DFT results

| compound | case | theory | remark | result |
|---|---|---|---|---|
| β-Si3N4(0001) with 6.0 OH and 6.0 NH per nm², carrying the product of Ru(chd)(CO)3 → Ru(chd)(CO)2* + CO | reaction Ru(chd)(CO)2* + H2 → RuH(CO)2(chd·H)* (and then RuC8H10O2 leaves to the gas), in-plane cell area 1.50 nm² | r2SCAN+rVV10 | the reference surface relaxed to a lower form; the slab has a lower form | H–C bond length of the newly formed bond in the product 1.16 Å; Ru–H bond length of the newly formed bond in the product 1.62 Å |
| bare Ru(10-10) | HfCl4 adsorbed on a full inhibitor layer of (dimethylamino)trimethylsilane (bound by SiMe3(NMe2) → SiC5H14N* + ½ H2; 2.2 per nm²), 0.92 nm² cell | r2SCAN+rVV10 | not checked against measurements; it binds more strongly between the inhibitors; r2SCAN+rVV10's magnetism here may be an artefact | energy of molecular adsorption, with negative values meaning bound -0.94 eV |
| a-SiO₂ (4.1 OH/nm²) | dicarbonyl(cyclopentadienyl)(ethyl)ruthenium adsorbed on a full inhibitor layer of bis(dimethylamino)dimethylsilane (bound by SiMe2(NMe2)2 + H* → SiC4H12N* + C2H7N; 2.1 per nm²), less one molecule per cell,, in-plane cell area 1.45 nm² | r2SCAN+rVV10 | not checked against measurements; one patch of a glass that a learned potential made; the reference layer relaxed to a lower form; the slab has a lower form | energy of molecular adsorption, with negative values meaning bound -0.77 eV |
| a-HfO₂ (6.7 OH/nm²) | reaction Hf(NEtMe)4 → HfC12H32N4(H)* (in which the surface's O-H bond parts, with what it took from the surface in brackets; Hf(NEtMe)4 = tetrakis(ethylmethylamido)hafnium), in-plane cell area 1.19 nm², pressure of the gas 10 Pa | transition-state theory on HSE06-D3(BJ)//r2SCAN+rVV10 | r2SCAN+rVV10 missed its lab check on sticking probabilities; crowded by its periodic images; includes a rearrangement of the surface; one patch of a glass that a learned potential made; the product can fall back, so it assumes a further step that takes 1 s; with estimated vibrations | log10(r_net / s⁻¹) per site at 150 °C, competing reactions neglected 4.1; log10(r_net / s⁻¹) per site at 250 °C, competing reactions neglected 4.1; log10(r_net / s⁻¹) per site at 350 °C, competing reactions neglected 3.9; log10(r_net / s⁻¹) per site at 450 °C, competing reactions neglected 1.6 |
| bare (110) face of molybdenum | reaction Mo(CO)6 → Mo(CO)6* (between the inhibitors) at a full inhibitor layer of trimethylamine (bound by NMe3 → C3H8N* + ½ H2; 3.3 per nm²), in-plane cell area 1.54 nm², pressure of the gas 10 Pa | transition-state theory on rev-vdW-DF2//r2SCAN+rVV10 | not checked against measurements; from a constrained structure, not a true saddle; the top may be a constrained point on the way into the layer; the top may be too high; with estimated vibrations | log10(r_net / s⁻¹) per site at 150 °C, competing reactions neglected -1.6; log10(r_net / s⁻¹) per site at 250 °C, competing reactions neglected -1.9; log10(r_net / s⁻¹) per site at 350 °C, competing reactions neglected -2.1 |
| bare (0001) face of cobalt | tricarbonyl(trimethylenemethane)ruthenium adsorbed on a full inhibitor layer of butylphosphonic acid (bound by BuPO3H2 → PC4H10O3* + ½ H2; 5.4 per nm²), less one molecule per cell,, in-plane cell area 1.47 nm², pressure of the gas 10 Pa | transition-state theory on rev-vdW-DF2//r2SCAN+rVV10 | not checked against measurements; with estimated vibrations | log₁₀ of the equilibrium fractional surface coverage of the undissociated molecule at 250 °C, reactions excluded -8.8 |
| bare W(110) | reaction LaCp3 → C15H14La* + H* (by C-H scission; LaCp3 = tris(cyclopentadienyl)lanthanum) at a full inhibitor layer of (dimethylamino)trimethylsilane (bound by SiMe3(NMe2) → SiC5H14N* + ½ H2; 2.0 per nm²), less one molecule per cell,, 1.48 nm² cell | r2SCAN+rVV10 | not checked against measurements; a higher saddle may lie on the way; an unconfirmed saddle | apparent activation energy relative to the separated reactants -2.14 eV; Ea from the adsorbed state 0.43 eV; ETS(inhibited) − ETS(uninhibited), each at its best site 1.35 eV |
| clean TiN(100) | reaction MoO2Cl2 → MoO2Cl* + Cl* at a full inhibitor layer of 2,2,6,6-tetramethyl-3,5-heptanedione (enol) (bound by Hthd → C11H19O2* + ½ H2; 1.7 per nm²), in-plane cell area 1.78 nm² | optB88-vdW//r2SCAN+rVV10 | not checked against measurements; its electronic state is in doubt; the top may be a constrained point on the way into the layer | apparent activation energy relative to the separated reactants -1.14 eV; ETS(inhibited) − ETS(uninhibited), each at its best site 2.34 eV |
| a-Al₂O₃ (7.2 OH/nm²) | reaction SiCl4 → SiCl3* + Cl* (with one of the surface's OH pulled off it and onto the Si in the product's settled form, so that the unit has no bond to the surface), in-plane cell area 1.11 nm², pressure of the gas 10 Pa | transition-state theory on r2SCAN+rVV10 | this method missed its lab check on sticking probabilities; a higher saddle may lie on the way; includes a surface proton's move; one patch of a glass that a learned potential made; other bonds change too; the slab has a lower form; with estimated vibrations | log10(ν / s⁻¹) of the reaction out of the adsorbed state at 250 °C 12.5; base-10 logarithm of the unimolecular rate constant from the adsorbed state in s⁻¹ at 250 °C 10.9 |
| amorphous WO₃ with 4.1 OH/nm² (model of the native oxide on W) | HfCl4 adsorbed on a full inhibitor layer of 3-hexyne (bound by hexyne + H* → C6H11*; 2.7 per nm²), in-plane cell area 1.46 nm² | r2SCAN+rVV10 | not checked against measurements; one patch of a glass that a learned potential made | energy of molecular adsorption, with negative values meaning bound -0.61 eV |
| bare cubic TaN(100), distorted | reaction MoO2Cl2 → MoO2Cl* + Cl* at a full inhibitor layer of bis(dimethylamino)dimethylsilane (bound by SiMe2(NMe2)2 → SiC4H12N* + C2H6N*; 1.3 per nm²), in-plane cell area 1.54 nm² | optB88-vdW//r2SCAN+rVV10 | not checked against measurements; from a constrained structure, not a true saddle; its electronic state is in doubt; the ideal slab's distortion is peculiar to this cell | apparent activation energy relative to the separated reactants -5.26 eV; ETS(inhibited) − ETS(uninhibited), each at its best site -0.18 eV |
| bare (111) face of copper | bis(diethylamino)silane adsorbed on a full inhibitor layer of butanethiol (bound by BuSH → C4H9S* + ½ H2; 6.1 per nm²), in-plane cell area 1.48 nm² | optB88-vdW//r2SCAN+rVV10 | not checked against measurements | energy of molecular adsorption, with negative values meaning bound -0.71 eV |
| hydroxylated monoclinic ZrO2(-111), with 4.5 bridging OH per nm², carrying the product of Ru(dmbd)(CO)3 → Ru(dmbd)(CO)2* + CO | reaction Ru(dmbd)(CO)2* + H2 → Ru(dmbd)(CO)2(H2) (which leaves the surface), in-plane cell area 1.33 nm², pressure of the gas 10 Pa | transition-state theory on rev-vdW-DF2//r2SCAN+rVV10 | not checked against measurements | activation energy of the reaction from the adsorbed state, from the local Arrhenius slope at 250 °C 0.69 eV; base-10 logarithm of the unimolecular rate constant from the adsorbed state in s⁻¹ at 250 °C 7.1; log10 of the reverse rate constant in s⁻¹ at 250 °C 9.4; log10 of the reaction probability at 250 °C -6.2 |
| wurtzite-type CoO(0001) surface with a bridging OH coverage of 5.7 nm⁻² (model of the native oxide of Co) | reaction O-H* + Ru(cymene)(chd) → O-Ru(chd)(cymene·H)* (Ru(cymene)(chd) = (1,3-cyclohexadiene)(p-cymene)ruthenium), in-plane cell area 1.40 nm², pressure of the gas 10 Pa | transition-state theory on rev-vdW-DF2//r2SCAN+rVV10 | this method missed its lab check on sticking probabilities; a lower path may exist; this method nearly closes the oxide's gap; with estimated vibrations | base-10 logarithm of the unimolecular rate constant from the adsorbed state in s⁻¹ at 250 °C -3.5 |
| bare CoSi₂(111) with the surface stacking sequence Si/Co/Si | tricarbonyl(trimethylenemethane)ruthenium adsorbed on a full inhibitor layer of (dimethylamino)trimethylsilane (bound by SiMe3(NMe2) → SiC5H14N* + H*; 2.7 per nm²), in-plane cell area 1.10 nm² | transition-state theory on optB88-vdW//r2SCAN+rVV10 | not checked against measurements; with estimated vibrations | log10 of the molecular desorption rate constant in s⁻¹ at 150 °C 11.0; log10 of the molecular desorption rate constant in s⁻¹ at 250 °C 12.2; log10 of the molecular desorption rate constant in s⁻¹ at 350 °C 13.1 |
| bare (111) face of rhodium | reaction [C5H14NSi]* + Hf(NMe2)4 → NMe2* + [C5H14NSi]Hf(NMe2)3* (Hf(NMe2)4 = tetrakis(dimethylamido)hafnium) at a full inhibitor layer of (dimethylamino)trimethylsilane (bound by SiMe3(NMe2) → SiC5H14N* + ½ H2; 2.0 per nm²), in-plane cell area 0.99 nm², pressure of the gas 10 Pa | transition-state theory on rev-vdW-DF2//r2SCAN+rVV10 | not checked against measurements; from a constrained structure, not a true saddle; its electronic state is in doubt; r2SCAN+rVV10's magnetism here may be an artefact; the final products' energy is unknown; with estimated vibrations | log10(r_net / s⁻¹) per site at 150 °C, competing reactions neglected -43.4; log10(r_net / s⁻¹) per site at 250 °C, competing reactions neglected -36.5; log10(r_net / s⁻¹) per site at 350 °C, competing reactions neglected -31.7 |
| (2×1)-reconstructed Si₀.₅Ge₀.₅(100) with each dimer atom capped by one H | reaction Si3H8 → SiH(SiH3)2* + H* (opening one of the surface's Si-Ge bonds), in-plane cell area 1.22 nm² | r2SCAN+rVV10 | not checked against measurements; one random arrangement of the alloy | adsorbed-product state energy with respect to the isolated reactants -0.44 eV |
| a-MoO₃ with 4.1 OH/nm² (Mo native oxide model) | reaction O-H* + Ru(EtCp)2 → O-Ru(EtCp)* + EtCpH (Ru(EtCp)2 = bis(ethylcyclopentadienyl)ruthenium) at a full inhibitor layer of 3-hexyne (bound by hexyne + H* → C6H11*; 2.7 per nm²), in-plane cell area 1.46 nm² | rev-vdW-DF2//r2SCAN+rVV10 | not checked against measurements; one patch of a glass that a learned potential made | net reaction energy with reactants and products at infinite separation 1.82 eV |
| Cu2O(100) with 5.6 bridging OH per nm² (a model of copper's native oxide), carrying the product of O-H* + Mo(NtBu)2(NMe2)2 → O-Mo(NtBu)2(NMe2)* + HNMe2 | reaction Mo(NtBu)2(NMe2)* + H2 → MoH(NtBu)2* + HNMe2, in-plane cell area 1.43 nm² | HSE06-D3(BJ)//r2SCAN+rVV10 | not checked against measurements | adsorbed-product state energy with respect to the isolated reactants -0.14 eV; net reaction energy with reactants and products at infinite separation 0.76 eV; energy of desorption of the volatile product 0.90 eV |
| 4H-SiC(0001), with one H on each top Si atom | reaction Mo(PhEt)2 → Mo(PhEt)* + PhEt (Mo(PhEt)2 = bis(ethylbenzene)molybdenum), 0.98 nm² cell, gas at 10 Pa | transition-state theory on HSE06-D3(BJ)//r2SCAN+rVV10 | r2SCAN+rVV10 missed its lab check on sticking probabilities; a lower path may exist; crowded by its periodic images; on the hexagonally stacked one of this polytype's two terraces | activation energy of the reaction from the adsorbed state, from the local Arrhenius slope at 250 °C 2.16 eV; base-10 logarithm of the unimolecular rate constant from the adsorbed state in s⁻¹ at 250 °C -7.7 |
| Si(100)-(2×1), with one NH2 and one H on each dimer, and every NH2 on the same side of the row | reaction Si-H* + Ru(dmbd)(CO)3 → Si-Ru(CO)3(dmbd·H)* (Ru(dmbd)(CO)3 = tricarbonyl(2,3-dimethylbutadiene)ruthenium), 1.18 nm² cell, gas at 10 Pa | transition-state theory on rev-vdW-DF2//r2SCAN+rVV10 | this method missed its lab check on sticking probabilities; the product can fall back, so it assumes a further step that takes 1 s; the saddle may be that of another motion; with estimated vibrations | log10(r_net / s⁻¹) per site at 150 °C, competing reactions neglected -15.2; log10(r_net / s⁻¹) per site at 250 °C, competing reactions neglected -14.9; log10(r_net / s⁻¹) per site at 350 °C, competing reactions neglected -14.9; log10(r_net / s⁻¹) per site at 450 °C, competing reactions neglected -14.8 |